First-principles data

Formula & Symmetry & System & Method & Remark & Result \\
\hline
NH$_{2}$ adsorbed on Si-CH$_{3}$-terminated a-SiO$_{2}$ (4.1 Si-CH$_{3}$ nm⁻²) & - & molecular adsorbate, areal density 0.69 nm⁻² & ωB97M-V//r2SCAN+rVV10 & not checked against measurements; one small patch, and a learned potential made the glass & energy of adsorption, negative when adsorption is favorable -0.36 eV \\
SiH$_{3}$Cl* on Si-terminated t-WSi$_{2}$(112) & - & - & optB88-vdW//rev-vdW-DF2 & the same calculation in rev-vdW-DF2 missed its lab check on binding energies & adsorption Gibbs free energy ΔG$_{ads}$(T, p) at T = 200 °C and p = 10 Pa, harmonic approximation 0.68 eV; adsorption Gibbs free energy ΔG$_{ads}$(T, p) at T = 300 °C and p = 10 Pa, harmonic approximation 0.89 eV; adsorption Gibbs free energy ΔG$_{ads}$(T, p) at T = 400 °C and p = 10 Pa, harmonic approximation 1.10 eV \\
Ti substituting for Al at the Σ3 (112)[1-10] symmetric tilt grain boundary in CsCl-type RuAl & - & 2.29 solute atoms per nm² & r2SCAN & - & shortest titanium-ruthenium distance 2.56 Å; shortest titanium-aluminum distance 3.00 Å; Bader partial charge on the Ti solute 1.47 e; increase in normal expansion over the pure, solute-free grain boundary 0.03 Å \\
SrAg2 & Imma & r2SCAN structure, axes a < b < c & LAK + Boltzmann transport with a constant relaxation time & the same calculation in r2SCAN missed its lab check on Hall coefficients for a constant mean free path & normal Hall coefficient at 295 K (low field along a, negative for n-type conduction) -4.39 ×10⁻¹⁰ m³/C; 295 K ordinary Hall coeff. (low field, B along b, − for electrons, + for holes) -3.77 ×10⁻¹⁰ m³/C; 295 K low-field ordinary Hall coefficient (B along c, electrons negative, holes positive) -1.92 ×10⁻¹⁰ m³/C; directionally averaged low-field Hall coefficient R$_{0}$ at T = 295 K -3.36 ×10⁻¹⁰ m³/C \\
gas-phase reaction SeH(SiH3) → SeH + SiH3 & - & - & a collision-limit estimate on PBE0-D3(BJ) & not checked against measurements & log10 of an upper bound on the high-pressure rate constant in s⁻¹ at 200 °C -17.6; log10 of an upper bound on the high-pressure rate constant in s⁻¹ at 300 °C -11.6; log10 of an upper bound on the high-pressure rate constant in s⁻¹ at 400 °C -7.4 \\
Cl substituting for Ru at the metastable form of the coincidence interface of RuAl(110) with O-terminated α-quartz SiO2(0001) & - & one solute atom per 1.26 nm², matched at 10:6 surface cells, rotated by 0°, SiO2 strained by 1.1% and -1% & PBEsol & the same calculation in r2SCAN missed its lab check; an idealized interface, with no sites tried inside the SiO2; the partner has distorted; the clean interface may be only metastable; a lower, rearranged form isn't counted; the interface was relaxed in a higher electronic state; the conductor would break within itself first; the fracture surfaces are metastable; the bare oxygen-rich face may have a lower form & Δ(2γ_int) per solute atom in the Rice-Wang model, solute on the RuAl fracture surface (negative = embrittling) -0.80 eV \\
MoOI$_{2}$* → MoOI* + I* on Mo(111) & - & - & optB88-vdW//rev-vdW-DF2 & the same calculation in rev-vdW-DF2 missed its lab check; a bond is so stretched that an adsorbate may be little more than its pieces & E$_{a}$ from the adsorbed reactant 0.12 eV \\
Si vacancy (V_Si) near the interface of SiO$_{2}$ with the polar basal faces of 4H-SiC & - & 3.2 Å from interface 1 toward the 4H-SiC bulk, Si face (0001) of 4H-SiC in contact with SiO$_{2}$, C-coordinated site, CN = 4 & r2SCAN & one site in one model; the same calculation in HSE06 missed its lab check & thermodynamic charge-state transition energy (-1/-2) measured from the valence band top of 4H-SiC 1.72 eV; thermodynamic charge-state transition energy (-2/-3) measured from the valence band top of 4H-SiC 2.39 eV \\
wurtzite-type AlN doped with beryllium on 4.17% of the cation sites and oxygen on 4.17% of the anion sites & - & stress-free, Al$_{46}$Be$_{2}$N$_{46}$O$_{2}$ SQS supercell, one configuration & r2SCAN+rVV10 & - & unit-cell volume per cation site 20.56 Å^3; lattice constant ratio (c/a) 1.598; average internal structural parameter u 0.3806 \\
deprotonation of [Ge(OH)$_{2}$(H$_{2}$O)] to [Ge(OH)$_{3}$]⁻ and H⁺ in aqueous solution & - & - & PBE0-D3(BJ)/SMD//B3LYP-D4 with 12 explicit outer waters & the same calculation in ωB97M-V/SMD missed its lab check; the method's mean absolute error on like measurements is 2.2 log units & acid dissociation exponent at 25 °C 6.3 \\
C$_{2}$H$_{2}$* → CHC* + H* on Ir(111) & - & - & harmonic transition-state theory on RPBE//rev-vdW-DF2 & - & 200 °C forward rate constant, log10(k/s⁻¹) 0.0; 300 °C forward rate constant, log10(k/s⁻¹) 2.4; 400 °C forward rate constant, log10(k/s⁻¹) 4.1; lg(k$_{rev}$/s⁻¹) at 300 °C, site-normalised, unit coverages 6.1; log10 of the reactive sticking coefficient at 300 °C 0.0 \\
CCHCHCHCHC* → CCHCHCCHC* + H* on Ru(0001) & - & - & optB88-vdW//rev-vdW-DF2 & not checked against measurements & reaction energy with each species adsorbed separately -0.17 eV \\
Si-N bond breaking by HF(aq) plus H$_{3}$O⁺(aq) in SiBN modeled as a Si(OH)$_{3}$-NHBH$_{2}$ cluster & - & 3 more waters included explicitly, 1 mol dm⁻³ etchant with its components already associated, proceeds associatively & ωB97M-V/SMD//B3LYP-D4 & this method missed its lab check; in ωB97M-V/SMD it lies below a neighboring minimum, so is no barrier from that side & Gibbs free energy change at 25 °C from the isolated reactants to the third transition state (transfer of hydrogen) 50.9 kJ mol⁻¹; ΔG(isolated reactants → Si–N cleavage TS4) at 25 °C 13.3 kJ mol⁻¹ \\
iron–barium neutral-atom pair in isolation & - & CM-frame energies, classical scattering off the repulsive wall of the lowest electronic state found & scalar-relativistic MP2 & not checked against measurements; less sure, as one determinant describes the pair poorly; far from CCSD(T), as second order isn't enough & momentum-transfer cross section at 100 eV 4.15 Å²; momentum-transfer cross section at 300 eV 2.72 Å²; momentum-transfer cross section at 1000 eV 1.52 Å²; momentum-transfer cross section at 3000 eV 0.807 Å² \\
bare cubic TaN(100), distorted & - & C atom (in CF2; bonded to 2 F, and to Ta of the surface) of reacted CF4 (split into CF2 (on Ta) and 2 × F (on Ta)), coverage 0.65 per nm² & r2SCAN on r2SCAN+rVV10 geometries & the thin slab distorts; the surface is metastable, as it has a lower form; other products may be lower & C Bader charge (ground state) 0.95 e; Bader charge of C with the core hole (hole charge included) 0.28 e; adsorbate Bader electron gain in the core-hole state (overstates charge transfer) 1.13 \\
a shorted capacitor of tetragonal (P4mm) BaTiO3 (001) between RuO2-ended SrRuO3(001) electrodes & - & 17 cation planes thick, ending in BaO, cubic perovskite SrRuO3 strained to fit the film, abrupt single-domain model, with La in place of all the outermost cations at its top interface, polarized away from the top interface & TASK on r2SCAN+rVV10 geometries & the same calculation in HSE06 missed its lab check; sensitive to spin; a band edge is near the Fermi level in r2SCAN+rVV10, so carriers may spill into the film & electron SBH at the interface on the tail side of the polarization vector 0.52 eV; electron barrier height for polarization directed toward the interface 0.26 eV; hole SBH at the interface on the tail side of the polarization vector 2.10 eV; E$_{F}$ − E$_{V}$ at the interface that the polarisation points towards 2.36 eV \\
gaseous GeH3(OH) & - & name: hydroxygermane & ωB97M-V without VV10//ωB97X-D3(BJ) & not checked against measurements & static electronic polarizability (α$_{xx}$ + α$_{yy}$ + α$_{zz}$)/3 5.52 Å^3 \\
inward transport of atomic oxygen at the Al$_{3}$Ti (110) facet terminated by aluminum & - & oxygen coverage 1.4 nm⁻², from the most favorable site on the surface to the most favorable one at most 2.15 Å beneath it & BEEF-vdW + harmonic transition-state theory on rescaled rev-vdW-DF2 geometries and vibrations & not checked against measurements & log₁₀[k(200 °C)/s⁻¹] -7.1; log₁₀[k(300 °C)/s⁻¹] -3.6; log₁₀[k(400 °C)/s⁻¹] -1.1 \\
LiNbO3 & R3c & LiNbO3-type structure, in tension along [10-10], other stresses relaxed & r2SCAN & - & E$_{strain}$ at tensile strain ε = 1% 0.5 meV atom⁻¹; E$_{strain}$ at tensile strain ε = 2.5% 3.2 meV atom⁻¹; E$_{strain}$ at tensile strain ε = 5% 12.2 meV atom⁻¹; E$_{strain}$ at tensile strain ε = 7.5% 25.6 meV atom⁻¹; E$_{strain}$ at tensile strain ε = 8.8% 33.5 meV atom⁻¹; E$_{strain}$ at tensile strain ε = 10% 41.6 meV atom⁻¹ \\
dinickel silicide (Ni$_{2}$Si) & Pnma, No. 62 & randomly distributed substitutional Ni on Si sites, Si-site fraction 19%, overall site fraction 6.2/100, no phonons, direction-averaged & PBEsol + Kubo-Greenwood & not checked against measurements & ρ$_{0}$ 79.4 micro-ohm cm; ρ$_{res}$/c (c = defect concentration) 13 μΩ cm per % of sites \\
Al$_{2}$O$_{3}$ on the In-terminated (001) face of InP & - & mean line of the regular O atoms inside the amorphous Al2O3 in a stack & PBEsol on HSE06 geometries & one small model of the interface & site-to-site standard deviation of the initial-state O 1s binding energy shift 0.36 eV \\
adlayer of acac on Sc/Si-terminated ScSi(010) (axes c < a < b) & - & 1.16 nm² cell, acac: acetylacetonate & rev-vdW-DF2 & not checked against measurements; the program warned about an electronic state; may be far too high, as forms that rebuild the surface were set aside & E$_{f}$/adsorbate (mean) at 4.3 per nm², gas references CH$_{4}$, H$_{2}$O and H$_{2}$ 2.95 eV \\
Sc-doped polar orthorhombic Hf$_{0.5}$Zr$_{0.5}$O$_{2}$ (Pca2₁) with Sc on 6.25% of cation sites and charge-compensating vacancies on 1.56% of O sites & - & (001) film, -2% biaxial strain, one Hf$_{15}$Zr$_{15}$Sc$_{2}$O$_{63}$ SQS & r2SCAN+rVV10 & not checked against measurements & cell length a 5.136 Å; b 4.939 Å; unit-cell edge c 5.142 Å \\
amorphous Al$_{2}$O$_{3}$ surface at a coverage of 7.2 OH per nm² & - & C atom (bonded to 3 H and O) of intact adsorbed SiMe3(OMe), areal coverage of 0.90 per square nanometer & r2SCAN ΔSCF on r2SCAN+rVV10 geometries & its lab check passed, but had no case like this; one small patch, and a learned potential made the glass; the surface is metastable, as it has a lower form & C 1s XPS peak position on a binding-energy scale zeroed at the adsorbate-free surface's vacuum level and calibrated with one measured line 292.17 eV \\